First-principles data

We ran PBE on CaCd4Sb4Zr (space group P2/m) (remark: doubtful: it includes the strain energy of another functional's geometry) and found that its formation energy is -0.2 eV per atom.